crystal; symmetry; case; method; remark; result
reaction ReCl5⁺(g) → ReCl4⁺(g) + Cl(g); -; -; ωB97M-V//ωB97X-D3(BJ); not checked against measurements; dissociation energy at 0 K 1.28 eV
anatase-phase TiO2 with 1 Be substituted for Ti and 1 O atom removed in a cell of 16 formula units; -; space group P1, fully optimized lattice, most stable atomic arrangement found, axes referred to ideal anatase with a ≤ b; PBEsol on r2SCAN+rVV10 geometries; this method missed its lab check; "optical permittivity along a 6.36; optical permittivity along b 6.24; optical permittivity along c 5.81"
Ir_6 on single-layer WS2; -; energetically best arrangement flat on the substrate; r2SCAN+rVV10; -; "shortest Ir-Ir distance within the cluster 2.44 Å; shortest distance to a surface S atom 2.14 Å; net Bader charge on the cluster 0.17 e; net Hirshfeld spin moment on the cluster 1.2 μB; adhesion energy against the free cluster frozen in this shape (positive if bound) 5.67 eV"
electron-induced heterolytic cleavage HfH2Cl2 → HfHCl2⁺ + H⁻ in the gas phase; -; -; PBE0-D3(BJ)//ωB97X-D3(BJ); not checked against measurements; thermochemical threshold energy at 0 K 10.14 eV
SiO2 on Si0.75Ge0.25(001) pseudomorphic to Si; -; "Si atom (bonded to 1 H at 1.54 Å and 3 Si at 2.35 to 2.37 Å; bonded to the added H; 1.5 Å into the Si0.75Ge0.25 from the interface) at interstitial H (charge -1; 0.5 Å into the Si0.75Ge0.25 from the interface) in a stack"; HSE06 ΔSCF; "atoms' shifts narrowly missed their lab check; one small model of the interface; the alloy is an ordered stand-in; the frozen core made Si's shifts 12% too large in test molecules"; core-level Si 2p binding-energy shift (relative to the same atom without the defect) -0.58 eV
antipolar orthorhombic (Pbca) HfO2 with La on 6.25% of the cation sites, Ce on 3.12% of the cation sites and compensating vacancies on 1.56% of the O sites; -; stress-free, one quasi-random Hf29La2CeO63 cell; r2SCAN; not checked against measurements; "shortest edge of the pseudocubic cell 5.052 Å; middle edge of the pseudocubic cell 5.132 Å; longest edge of the pseudocubic cell 5.267 Å"
tetragonal In2Zr; I41/amd; r2SCAN-relaxed structure; r2SCAN; -; "product ρλ of resistivity and mean free path (constant mean free path, along a) 21.5 ×10⁻¹⁶ Ω m²; product ρλ of resistivity and mean free path (constant mean free path, along c) 32.5 ×10⁻¹⁶ Ω m²; product ρλ of resistivity and mean free path (constant mean free path, from the conductivity's mean over directions) 24.2 ×10⁻¹⁶ Ω m²"
amorphous MoO3 surface bearing 4.1 OH groups per square nanometer, a model of the native oxide on Mo metal; -; "reaction Ru(EtCp)2 → C14H17Ru* + H* (by C-H scission; Ru(EtCp)2 = bis(ethylcyclopentadienyl)ruthenium), slab cell with a surface area of 1.46 nm²"; HSE06-D3(BJ)//r2SCAN+rVV10; "r2SCAN+rVV10 missed its lab check on barriers; a lower path may exist; an electron probably moves on adsorption; its electronic state is in doubt; one patch of a glass that a learned potential made; the adsorbed molecule is an ion"; activation barrier (from the adsorbed state) 1.61 eV
the reaction CH3N(CH3)CCH2* → CH3N(CH3)CCH* + H* on Al/Ni-terminated NiAl(110); -; -; rev-vdW-DF2; not checked against measurements; reaction energy (each species adsorbed separately) 0.16 eV
cubic InAuLi2; F-43m; -; r2SCAN; not checked against measurements; "ballistic conductance per area (across the (001) plane) 0.770 ×10¹⁵ S/m²; ballistic conductance per area (across the (110) plane) 0.749 ×10¹⁵ S/m²; ballistic conductance per area (across the (111) plane) 0.765 ×10¹⁵ S/m²; ballistic conductance per area (mean over all planes) 0.760 ×10¹⁵ S/m²"
bare molybdenum(110); -; "reaction Mo(NMe2)4 → C8H23MoN4* + H* (by C-H scission; Mo(NMe2)4 = tetrakis(dimethylamido)molybdenum), slab cell with a surface area of 1.12 nm²"; RPBE//r2SCAN+rVV10; "r2SCAN+rVV10 missed its lab check on barriers; other bonds change too"; transition-state energy (relative to the separated reactants) 0.09 eV
amorphous indium-gallium oxide (1:2 In:Ga); -; "In atom (neighbours O at 2.09, 2.09 and 2.28 Å; nearest metal Ga at 3.04 Å; 2.22 Å from the defect) with the most spin in its sphere at an O vacancy holding one H (charge 0; as H on metal; the missing O was bonded to 2 In and 1 Ga; nearest metals Ga at 1.8 Å, In at 2.2 Å, In at 2.3 Å, Ga at 3.0 Å and Ga at 3.4 Å)"; r2SCAN; "not checked against measurements; a learned potential made the glass; this method's Ga and In couplings were 30 to 70% too small in two measured radicals; the isotropic part lacks core polarization; this form is never the stable one in HSE06"; "isotropic ¹¹⁵In hyperfine coupling 7598 MHz; principal ¹¹⁵In hyperfine value (smallest in size) 7504 MHz; principal ¹¹⁵In hyperfine value (middle in size) 7505 MHz; principal ¹¹⁵In hyperfine value (largest in size) 7785 MHz"
an isolated pair of neutral Zn and Y atoms; -; lowest electronic state found; scalar-relativistic r2SCAN; -; "energy of the next electron configuration found above the lowest (1.3 Å apart) 0.02 eV; energy of the next electron configuration found above the lowest (1.4 Å apart) 0.01 eV; energy of the next electron configuration found above the lowest (1.5 Å apart) 0.08 eV; energy of the next electron configuration found above the lowest (1.6 Å apart) 0.22 eV; energy of the next electron configuration found above the lowest (1.8 Å apart) 0.57 eV; energy of the next electron configuration found above the lowest (2 Å apart) 0.78 eV"
surface reaction SiBr2_ad → SiBr_ad + Br_ad on Si-precovered, Si-terminated C54-TiSi2(111) (17.6 Si_ad nm⁻²); -; lateral cell area: 1.36 nm²; harmonic transition-state theory on rev-vdW-DF2; "this method missed its lab check on clean surfaces' barriers; the layer has a lower arrangement that the search missed; the barrier may be far too high, as the path may not begin at the reactant's lowest pose; the surface itself rearranges; the layer rearranges into a lower form than its reference; the search may have missed a lower arrangement of the layer"; log10 of the reaction probability per collision from the gas (300 °C) 0.0
(0001) face of wurtzite-structure ZnO after hydroxylation, carrying 5.6 OH bridges per nm²; -; O atom (bonded to C, and to Zn of the surface) of intact adsorbed acetic acid, coverage = 0.92/nm2; HSE06 ΔSCF on r2SCAN+rVV10 geometries; "not checked against measurements; the slab has an unscreened polarization field; at best metastable, as a reacted form is lower; a bond of the surface opens"; core-level O 1s binding-energy shift (relative to O bonded to C in gaseous AcOH) -4.52 eV
an O vacancy near the interface of amorphous SiO2 on amorphous InGaZnO4; -; 5.9 Å into the amorphous SiO2 from interface 2, total charge 0, reaction: Si-Si + HF → Si-F + H-Si; r2SCAN+rVV10; "one path at one site in one model; may include a change elsewhere in the stack; not checked against measurements"; reverse barrier 2.08 eV
oxygen vacancy defect in an amorphous SiO2 capacitor with top and bottom TiN(001) electrodes and 1.7 more oxygen atoms per nm²; -; in a-SiO2, 8.3 Å from the outermost atomic plane of the electrode at interface 2, coordinated by 2 Si, 8.6×10¹³ cm⁻²; r2SCAN; "one site in one model; not checked against measurements"; "formation energy at the electrode's Fermi level (against O2 molecules) 6.52 eV; scavenging energy to move this site's O into the electrode (negative if favourable) (on an inner site of the electrode's N, which is pushed towards the interface or into it) 4.63 eV; scavenging energy to move this site's O into the electrode (negative if favourable) (in a vacancy of N that the electrode already has) 1.82 eV; energy to move this site's O to the nearer interface (negative if favourable) 2.22 eV"
amorphous Al2O3 film surface with an areal OH density of 7.2/nm²; -; reaction O-H* + AlMe3 → O-AlMe2* + CH4 (AlMe3 = trimethylaluminium), slab cell with a surface area of 1.11 nm²; optB88-vdW//r2SCAN+rVV10; "not checked against measurements; one patch of a glass that a learned potential made; the slab has a lower form"; "reaction energy (from the separated reactants to the adsorbed products) -3.58 eV; reaction energy (from the separated reactants to the separated products) -3.31 eV; desorption energy of the gaseous product 0.27 eV"
clean (0001) surface of cobalt; -; "Si atom (in Cl2Si; bonded to 2 Cl, and to 3 Co of the surface) of reacted Si2Cl6 (split into Cl3Si2 (on Co) and 3 × Cl (on Co)), coverage = 1.19/nm2"; r2SCAN+rVV10; other products may be lower; "shortest bond length Si-Cl 2.06 Å; longest bond length Si-Cl 2.14 Å; shortest bond length Si-Co (to the surface) 2.21 Å; longest bond length Si-Co (to the surface) 2.70 Å; height above the adsorbate-free surface's top heavy atom 2.0 Å"
isolated Ru adatom at the A step of stepped Ag(111) (square microfacet); -; -; r2SCAN+rVV10; the adatom is metastable, as it's lower once it enters or rearranges the surface; "distance to the nearest Ag atom (at the step's foot) 2.68 Å; Bader charge (at the step's foot) 0.09 e; magnitude of its Hirshfeld spin moment (at the step's foot) 2.31 μB"
α-cristobalite SiO2(101) with 4.9 single silanols per nm²; -; etch step (*O)3Si(NH2) + HCl(g) → (*O)3SiCl + NH3(g) (HCl replacing NH2), 1.63 nm² cell; r2SCAN+rVV10; a lower adsorbed state, with the proton already passed, may exist; zero-point correction to the adsorption energy before reaction 0.06 eV
a free-standing (-101) film of 8 cation layers cut from monoclinic (P21/c) ZrO2; -; with 2 H2O taken up on each face per 35 Å² cell; one-shot HSE06 on r2SCAN+rVV10 orbitals and geometries; "not checked against measurements; sensitive to the arrangement of H"; change in ionisation energy from the bare film (from the bulk band edge, mean of both faces) -0.09 eV
one F atom replacing one O atom in amorphous Ga-Zn oxide (Ga:Zn atomic ratio 1:2); -; first shell of the O site before the defect is introduced: Ga at 1.87 Å, Zn at 1.99, 2.20 and 2.21 Å; HSE06 (relaxed in HSE06); "a learned potential made the glass; not checked against measurements; one site in one model"; "reaction energy of filling the O vacancy (negative if favourable) (from ½F2, charge 0 when empty and +1 when filled, Fermi level at the conduction band minimum) -3.73 eV; reaction energy of filling the O vacancy (negative if favourable) (from ½F2, charge +2 when empty and +1 when filled, Fermi level at the conduction band minimum) -5.06 eV"
clean, distorted cubic TaN(100) surface; -; Hf atom (bonded to 4 Cl, and to N of the surface) of intact adsorbed HfCl4, coverage = 0.65/nm2; r2SCAN on r2SCAN+rVV10 geometries; "the thin slab distorts; the surface is metastable, as it has a lower form"; "Bader charge of Hf (ground state) 1.94 e; Bader charge of Hf (with the core hole, counting its charge) 1.60 e; adsorbate's gain of Bader electrons with the core hole (which overstates the charge transfer) 1.22"
gas-phase reaction AgCl(PEt3) → AgCl + PEt3; -; -; a collision-limit estimate on CCSD(T)//PBE0-D3(BJ); not checked against measurements; "log10 of an upper bound on the high-pressure rate constant in s⁻¹ (200 °C) -3.5; log10 of an upper bound on the high-pressure rate constant in s⁻¹ (300 °C) 0.3; log10 of an upper bound on the high-pressure rate constant in s⁻¹ (400 °C) 2.9"
reaction (MeCp)* → cyclo[C(CH2)CHCHCHCH]* + H* on Ir(211); -; -; rev-vdW-DF2; -; "C-H distance in the transition state (breaking bond) 2.47 Å; magnitude of the transition state's imaginary frequency (rigid slab) 398 cm-1; net Bader charge on the adsorbate in the transition state -0.13 e; zero-point correction to the forward barrier -0.15 eV"
4H-SiC; -; vacancy-Mg pair (V_C–Mg_Si), 4H polytype, charge -1, spin 1/2, on the hexagonal site of C and the quasi-cubic site of Si, about Cs symmetry, nucleus: Mg with 3 C at 2.09 to 2.12 Å, part of the defect, 3.0 Å from the atom with the most spin; HSE06; -; "quadrupole coupling eQVzz/h of ²⁵Mg 16.9 MHz; field-gradient asymmetry η 0.18; net spin on the atom (in its Voronoi cell) 0.033 electrons; net s spin on the atom (in its PAW sphere) -0.001 electrons; net d spin on the atom (in its PAW sphere) 0.003 electrons"
reaction Ru(C2H5)Cp(CO)2* → Ru(CH3CH)Cp(CO)2* + H* on Ru(0001) precovered with 1.3 (Cp) per nm²; -; lateral cell area: 1.59 nm²; harmonic transition-state theory on rev-vdW-DF2; "this method missed its lab check on clean surfaces' barriers; may be too fast, as any rise to the separated fragments isn't counted"; "log10 of the forward rate constant in s⁻¹ (200 °C) 11.1; log10 of the forward rate constant in s⁻¹ (300 °C) 11.4; log10 of the forward rate constant in s⁻¹ (400 °C) 11.6; log10 of the reaction probability per collision from the gas (300 °C, if the layer doesn't block it) 0.0"
*Al(N(CH3)2)3I → *Al(N(CH3)2)2I + *N(CH3)2 on Al3Ti(110) (Al-terminated); -; -; RPBE//rev-vdW-DF2; -; activation barrier from the adsorbed reactant 0.42 eV
N2O on an unpassivated rutile SnO2(110) surface; -; molecularly adsorbed at 0.78 per nm²; r2SCAN+rVV10; -; "net Bader charge on the adsorbate 0.04 e; vacuum level shift on adsorption -0.46 eV"
gas-phase reaction Mg(acac)2(OMe2) → Mg(acac)2 + Me2O; -; acac: acetylacetonato; ωB97M(2)//PBE0-D3(BJ); not checked against measurements; bond dissociation enthalpy at 298 K 46.1 kJ/mol
HF-adsorbed rutile TiO2(110) (surface density 7.8 HF nm⁻², no preadsorbed species); -; removal of one surface atom as TiF4(g), A = 1.15 nm² per surface cell; rev-vdW-DF2//r2SCAN+rVV10; "not checked against measurements; a rebuilt layer, which a real surface needn't reach; an upper bound; sensitive to the slab's thickness"; removal energy (at the easiest site found, with any ligands taken from the surface) 1.62 eV